Computed values

crystal  space group  system  theory  remark  result
Ga-doped zinc-blende Al0.67Sc0.33N (50% of cations replaced)  -  fully relaxed, single Ga24Sc16Al8N48 SQS  HSE06 on r2SCAN+rVV10 geometries  not checked against measurements  E_VBM − E_VBM(wurtzite), aligned at the anions -0.19 eV; CBM relative to wurtzite CBM (aligned at the anions) -0.14 eV
aqueous oxidation of the Si-H bond of Si(OH)-H on an edge of a ten-atom cage cut from silicon and capped with H, as on a (100) face (a cluster model of silicon) by H2O2  -  1 M etchant, +3 explicit H2O, multi-step oxidation  PBE0-D3(BJ)/SMD//B3LYP-D4  this method missed its lab check; the change with temperature is unreliable  log10 of the per-bond transition state theory rate in s⁻¹ at 80 °C in 1 M etchant -4.1
W  Im-3m  Zn on W's site  PBEsol + defect scattering theory  spin-orbit coupling would change it  dρ_0/dc (c → 0) 7.13 μΩ cm per at.%
Mg–Pd pair (neutral atoms, isolated)  -  lowest state found, referenced to the free atoms  scalar-relativistic MP2  not checked against measurements  interaction potential at an internuclear distance of 0.2 Å 10069.0 eV; interaction potential at an internuclear distance of 0.25 Å 6176.5 eV; interaction potential at an internuclear distance of 0.3 Å 4048.4 eV; interaction potential at an internuclear distance of 0.35 Å 2811.3 eV; interaction potential at an internuclear distance of 0.4 Å 2020.7 eV; interaction potential at an internuclear distance of 0.45 Å 1457.4 eV
amorphous In-Ga-Zn oxide (In:Ga:Zn = 1:2:1)  -  Ga atom (bonded to 4 O; 3.38 Å from the defect) at interstitial H (charge +1; as a hydroxyl; nearest metals Zn at 2.4 Å, Zn at 2.5 Å, Zn at 2.7 Å, Ga at 3.1 Å and Ga at 3.1 Å)  r²SCAN  not checked against measurements; a learned potential made the glass; without the cell's charged background, about 0.2 eV higher per unit of positive charge; with the core hole its sign may differ  initial-state contribution to the Ga 1s binding energy shift from the average over Ga atoms in the defect-free film 0.23 eV; initial-state Ga 1s core-level shift (CLS) from the same atom's binding energy in the pristine structure 0.06 eV
bare Co(0001)  -  reaction Ru(tmm)(CO)3 → C7H5O3Ru* + H* (by C-H scission; Ru(tmm)(CO)3 = tricarbonyl(trimethylenemethane)ruthenium) at a full inhibitor layer of ethanol (bound by EtOH → C2H5O* + ½ H2; 5.4 per nm²), 1.47 nm² cell  r2SCAN+rVV10  an unconfirmed saddle; the inhibitors move aside, over an unknown barrier  Bader partial charge on the reacting C atom in the transition-state structure -0.44 e; Bader partial charge on the reacting H atom in the transition-state structure -0.11 e
Mn at the Σ13 (320)[001] symmetric tilt grain boundary in fcc Cu  -  substituting for Cu, 4.34 solute atoms per nm²  GGA-PBEsol  -  moment on the Mn solute atom 3.81 μ_B
chlorine replacing one host atom in the outermost plane of the palladium (111) surface  -  relaxed Cl position: off-site  rev-vdW-DF2  -  vertical position of Cl above the clean surface's outermost atoms 1.54 Å; shift of Cl from its lattice site 2.05 Å; shortest Cl–Pd distance 2.35 Å; atoms-in-molecules (AIM) charge of chlorine -0.35 e; greatest distance moved by a host atom 0.06 Å
aqueous conversion of [Fe(CN)3(H2O)3]⁻ (octahedral, quintet, ligand bound by 3 C) to [Fe(CN)3(H2O)3]⁻ (octahedral, singlet, ligand bound by 3 C)  -  ligand, in any protonation state: cyanide  ωB97M-V/SMD//B3LYP-D4 with no outer waters  not checked against measurements; a species may have a lower form  change in standard Gibbs free energy at 25 °C 19.5 kJ/mol
trigonal NTa2  P-31m  H interstitial migration  RPBE on rescaled r2SCAN geometries  not checked against measurements; reaching this path from the most stable site may cost more  migration energy E_m within the (001) plane excluding ZPE 0.44 eV; energy barrier to diffusion parallel to the (001) plane with zero-point vibrational energy from r2SCAN 0.52 eV
amorphous Ga-Zn-O with Ga:Zn = 1:2  -  O atom (of a hydroxyl; neighbours Ga at 1.92 Å (which has 4 O), Zn at 2.08 Å (4 O), Zn at 2.22 Å (5 O); H at 0.970 Å; 0.97 Å from the defect) at interstitial H (charge +1; as a hydroxyl; nearest metals Ga at 2.4 Å, Zn at 2.5 Å, Zn at 2.6 Å, Ga at 2.8 Å and Zn at 3.1 Å)  LAK ΔSCF on r2SCAN geometries  a learned potential made the glass; without the cell's charged background, about 0.2 eV higher per unit of positive charge  ΔE_B(O 1s) with respect to the pristine-film O average 2.51 eV
3R-MoS2  -  As substitutional on S (As(S)), 3a site, 3-fold coordinated by Mo, average neighbour distance 2.40 Å, with elemental reservoirs  rev-vdW-DF2 with HSE06 band edges  not checked against measurements  defect formation energy at mid-gap 1.27 eV; defect charge state q (E_F at midgap) -1 e
*SiF2I2 → *SiFI2 + *F on CoSi2(111) (Si-terminated)  -  -  RPBE//rev-vdW-DF2  the path may rise further; only an estimate, as no saddle converged  transition-state energy referenced to the vapour-phase reactant 1.51 eV
rhodium thermal ALD on Rh(211), metal precursor [RhCl(PF3)2]2, co-reactant CH3OH  -  doses: 10 Pa for 2 s then 100 Pa for 10 s, with 5 s purges  a mean-field microkinetic model on rev-vdW-DF2 (worse than guessing on published processes)  this model missed its lab check; every site acts as a step edge in the model; unlimited, CVD-like growth from an endless supply of gas; growth may be false, as it's under a layer whose volatility is assumed  net per-cycle Rh growth at 300 °C 0.32 atoms/nm²
hexagonal CaCd2  P6_3/mmc  r²SCAN geometry  r2SCAN + Boltzmann transport with a constant relaxation time  this method missed its lab check on Hall coefficients for a constant mean free path  295 K ordinary Hall coeff. (low field, B along a, − for electrons, + for holes) 8.32 ×10⁻¹⁰ m³/C; 295 K low-field ordinary Hall coefficient (B along c, electrons negative, holes positive) 2.79 ×10⁻¹⁰ m³/C; ordinary R_H at 295 K (low-field limit, directional average, negative if electron-like) 6.47 ×10⁻¹⁰ m³/C
alpha-quartz O2Si  -  Ga-N pair (Ga(Si)–N(O)), charge 0, spin 1, about C1 symmetry, nucleus: O with 1 Si at 1.59 Å and 1 Ga at 1.77 Å, 2.8 Å from the atom with the most spin  DD-PBE0 on HSE06 geometries  -  ¹⁷O hyperfine coupling (A_xx + A_yy + A_zz)/3 -7.07 MHz; A_dip(¹⁷O) (A∥ = A_iso + 2A_dip) -3.09 MHz; ¹⁷O quadrupolar coupling constant C_Q -4.93 MHz; Voronoi atomic spin population ρ 0.032 electrons